Computed values

gaseous CH3OC(CF3)2; ωB97M-V//ωB97X-D3(BJ) (remark: not checked against measurements); AIE 8.10 eV
fcc Cu, vacancy-mediated titanium diffusion on the copper sublattice, path: the lowest for long-range travel; r2SCAN (remark: a rival form or path lies close; the same calculation in PBEsol missed its lab check); lowest principal value of the elastic dipole difference, saddle point minus orientation-averaged ground state (positive = expansive) -1.2 eV; intermediate principal value of the saddle-point elastic dipole tensor relative to the orientation-averaged ground state (positive = expansive) 1.0 eV; largest eigenvalue of ΔP<sub>ij</sub> = P<sub>ij</sub>(saddle) − ⟨P<sub>ij</sub>(ground state)⟩ averaged over orientations (positive for lattice expansion) 6.3 eV
B31 NiSi, point defect W<sub>Ni</sub>; PBEsol (remark: not checked against measurements); formation energy relative to the unstrained crystal at -1.5% hydrostatic volume strain 163 meV; formation energy relative to the unstrained crystal at +1.5% hydrostatic volume strain -155 meV; formation energy shift under -2% in-plane biaxial strain on (001) 98 meV; formation energy shift under +2% in-plane biaxial strain on (001) -157 meV; formation energy relative to the unstrained crystal at -1% strain under [100] uniaxial stress 72 meV; formation energy relative to the unstrained crystal at +1% strain under [100] uniaxial stress -73 meV
amorphous indium gallium zinc oxide with an atomic ratio of In:Ga:Zn = 4:1:1, O atom (neighbours In at 2.05 Å (which has 5 O), In at 2.11 Å (6 O), Zn at 2.16 Å (5 O), In at 2.19 Å (6 O)), pristine structure from quench run 3; HSE06 ΔSCF on r²SCAN geometries (remark: not checked against measurements; a learned potential made the glass); core-electron binding energy shift ΔCEBE of O 1s from the O mean in the defect-free film 0.16 eV
amorphous In-Ga-Zn oxide (In:Ga:Zn = 2:1:3), O atom (bonded to 1 In, 1 Ga and 2 Zn at 1.97 to 2.17 Å), defect-free, quenched sample 1; LAK on r²SCAN geometries (remark: such values missed their lab check; a learned potential made the glass); ¹⁷O NMR quadrupolar coupling parameter C_Q -3.00 MHz
gas-phase dissociative ionization e⁻ + SnMeCl2 → SnMeCl + Cl⁺ + 2 e⁻; PBE0-D3(BJ)//ωB97X-D3(BJ) (remark: not checked against measurements); thermodynamic energy threshold E<sub>thr</sub> at 0 K 15.56 eV
Ta(NMe2)5 adsorbed on TiN(111), with a full layer of O in the places of the next N, molecular adsorption, coverage 0.68 nm⁻²; r²SCAN+rVV10 (remark: partly dissociated, with a bond stretched by over 18%; an idealized termination; a bond of the surface opens); q<sub>ads</sub> (Bader, net) 0.33 e; change in work function on adsorption (ΔΦ) -2.60 eV
SiC (space group P63mc), B on C's site at the C core of the Frank partial of vacancy type, 4H polytype, Burgers vector 1/4[0001], line along ⟨11-20⟩, fault plane (0001), lowest core structure found, one defect per 12.3 Å of line; HSE06 on r²SCAN geometries (remark: the same calculation in r2SCAN missed its lab check in Si); dislocation binding energy for a Fermi level 0.74 eV above the valence band maximum, positive if attractive 3.59 eV; dislocation binding energy for a Fermi level 2.27 eV above the valence band maximum, positive if attractive 2.03 eV
hydrogenated amorphous silicon carbonitride (a-SiCN:H, 21 at.% H, Si<sub>46</sub>N<sub>32</sub>C<sub>26</sub>H<sub>28</sub> cell), one Ne atom, energetically preferred site in one glass model, centered 2.6 Å from the nearest atom of the unperturbed network, closest approach Ne–H at 2.61 Å, guest at rest; r²SCAN+rVV10 (remark: the glass is a bond-switching model); harmonic vibrational frequency of the guest's highest mode with the glass atoms frozen 80 1/cm; 2nd highest harmonic frequency of the guest (host atoms fixed) 60 1/cm; 3rd highest harmonic frequency of the guest (host atoms fixed) 40 1/cm
elementary step CNH* + * → CN* + H* on Mo(111); harmonic transition-state theory on r²SCAN+rVV10//rev-vdW-DF2 (remark: the same calculation in rev-vdW-DF2 missed its lab check on barriers); lg(k<sub>fwd</sub>/s⁻¹) at 200 °C 5.2; lg(k<sub>fwd</sub>/s⁻¹) at 300 °C 6.6; lg(k<sub>fwd</sub>/s⁻¹) at 400 °C 7.6; log10(k<sub>rev</sub>/s⁻¹) at 300 °C, per site at unit coverages -1.1
the reaction Ti(cyclo[CCHCHCHCH])(CH3)2(Cp)* → Ti(CH3)2(Cp)* + cyclo[CCHCHCHCH]* on Al-terminated Al3Ti(110); harmonic transition-state theory on RPBE//rev-vdW-DF2 (remark: the barrier may be too low, as DFT didn't follow the whole path); lg(k<sub>fwd</sub>/s⁻¹) at 200 °C 2.8; lg(k<sub>fwd</sub>/s⁻¹) at 300 °C 4.7; lg(k<sub>fwd</sub>/s⁻¹) at 400 °C 6.0; log10(k<sub>rev</sub>/s⁻¹) at 300 °C, per site at unit coverages 5.8
NiSi<sub>2</sub>(110)/w-AlN(0001)/NiSi<sub>2</sub>(110) heterostructure under short-circuit boundary conditions, 8-cation-layer film, CaF2-type NiSi<sub>2</sub> strained to the film lattice, abrupt monodomain model; RPBE on r²SCAN+rVV10 geometries (remark: the same calculation in HSE06 missed its lab check; an electrode reconstructed); conduction-band offset from the electrode Fermi level (P away from the interface) 1.54 eV; Φ<sub>n</sub> (P pointing toward the interface) 2.16 eV; p-type SBH (polarization away from the interface) 2.81 eV; depth of the valence-band maximum below the electrode Fermi level (P toward the interface) 2.19 eV
amorphous indium gallium zinc oxide with an atomic ratio of In:Ga:Zn = 5:1:3, O atom (neighbours Zn at 1.92 Å (which has 5 O), Zn at 2.04 Å (4 O), In at 2.17 Å (5 O), In at 2.18 Å (6 O); 2.52 Å from the defect) at interstitial H (charge -1; as H on metal; nearest metals In at 1.9 Å, In at 2.1 Å, Ga at 2.2 Å, Zn at 3.0 Å and Zn at 3.1 Å); r2SCAN (remark: not checked against measurements; a learned potential made the glass; usually not the lowest form at this charge; without the cell's charged background, about 0.2 eV higher per unit of positive charge; with the core hole its sign may differ); initial-state contribution to the O 1s binding energy shift from the average over O atoms in the defect-free film -0.15 eV; O 1s binding energy shift without final-state effects, relative to the same atom in the absence of the defect -0.54 eV
pair of neutral Ti and Ge atoms in vacuum, head-on impact, CM-frame energies, lowest electronic state obtained; scalar-relativistic r²SCAN (remark: not checked against measurements); classical turning point at 300 eV 0.757 angstrom; classical turning point at 1000 eV 0.530 angstrom; classical turning point at 3000 eV 0.3689 angstrom
an isolated pair of neutral Ta atoms, lowest electronic state found, the interaction energy over the bare nuclei's repulsion; scalar-relativistic r²SCAN (remark: not checked against measurements; lacks spin-orbit coupling, which matters here); screening function φ(1.1 Å) 0.00217; screening function φ(1.2 Å) 0.00141; screening function φ(1.3 Å) 0.000899; screening function φ(1.4 Å) 0.000553; screening function φ(1.5 Å) 0.000321; screening function φ(1.6 Å) 0.000163
monoclinic ZrO<sub>2</sub> (space group P2<sub>1</sub>/c), point defect Os<sub>Zr</sub>, total magnetic moment 2 μB for q = +2 and 3 μB for q = +1; HISS (remark: a lower electronic state was found; the carrier changes its orbital on the way; the host also self-traps holes; such barriers missed their lab check, and real ones can be far lower); Marcus barrier for valence-band hole capture by the +1 charge state 0.00 eV
interstitial H near the Si(001)/Si<sub>3</sub>N<sub>4</sub> interface, depth 0.5 Å in Si (interface 1), bonded to 1 N in charge state +1 and to 2 Si in charge state -1; HISS (remark: one site in one model; one charge is only metastable; the H stays a proton, with its electrons on the stack's own atoms; the same calculation in HSE06 missed its lab check); +1/0 CTL with respect to the VBM of Si 1.82 eV
gaseous CBr3, name: tribromomethyl radical; ωB97M-V without VV10//ωB97X-D3(BJ) (remark: not checked against measurements); mean static electronic polarizability volume α′ 11.7 Å³
clean 2×1 Si(001) with all top-layer sites occupied by antimony, neutral P atom on Si's site, 2.36 nm² supercell; rev-vdW-DF2//r²SCAN+rVV10 (remark: r2SCAN+rVV10 missed its lab check; includes a rearrangement of the surface); energy of the atom in the third layer under a dimer row relative to the ninth layer -0.11 eV
β-Ga2O3 (space group C2/m), Ni on Ga's site, charge 0, spin 1/2, on the Ga site with 6 O at a mean 2.00 Å, about C1 symmetry, nucleus: Ni with 6 O at 1.89 to 2.12 Å, part of the defect and with the most spin; DD-PBE0 on HSE06 geometries (remark: transition-metal guests' couplings missed their lab check; the orbital term is left out, and may be large); b(⁶¹Ni) (A∥ = a<sub>iso</sub> + 2b) -72.6 MHz
gaseous TaCl(NH2)⁺, cation of: amidochlorotantalum; ωB97M-V//ωB97X-D3(BJ) (remark: a ground state's spin is unsure); spin multiplicity of the ground state 3
adsorbate-free CoSi<sub>2</sub>(111) cut to expose an intact Si-Co-Si sandwich layer, C atom (in C2H5Zn; bonded to 3 H and C) of reacted ZnEt2 (split into C2H5Zn (on Co and Si) and C2H5 (on Si)), surface concentration Γ = 0.91 nm⁻²; r²SCAN ΔSCF on r²SCAN+rVV10 geometries (remark: its lab check passed, but had no case like this; other products may be lower); C 1s XPS peak position on a Fermi-referenced binding-energy scale calibrated with one measured line 283.69 eV
near-interface oxygen vacancy in a-Al<sub>2</sub>O<sub>3</sub>/a-In<sub>3</sub>GaZn<sub>2</sub>O<sub>8</sub>, 2.6 Å into the amorphous In3GaZn2O8 from interface 1, total charge +2, reaction: among the atoms of H in the O vacancy + H on a nearby anion, a step that breaks In-H, Zn-H and O-H and forms In-H and O-H; HSE06 + transition-state theory with a kT/h prefactor (remark: one path at one site in one model; a more direct path may be much lower; not checked against measurements); common logarithm of the forward rate coefficient in s⁻¹, with zero-point correction, at 125 °C -10.5; common logarithm of the forward rate coefficient in s⁻¹, with zero-point correction, at 400 °C -0.7; decadic logarithm of the ZPVE-corrected rate constant of the reverse reaction in s⁻¹ at 125 °C -9.4; decadic logarithm of the ZPVE-corrected rate constant of the reverse reaction in s⁻¹ at 400 °C -0.1
monoclinic ZrO<sub>2</sub> (P21/c) with 3.12% of its metal sites occupied by Si and 1.56% of its O sites empty, the vacancies being uncompensated, stress-free, Zr<sub>31</sub>SiO<sub>63</sub> SQS supercell, one configuration; r2SCAN (remark: not checked against measurements); total energy difference with respect to the polar Pca2_1 polymorph -32.3 meV per formula unit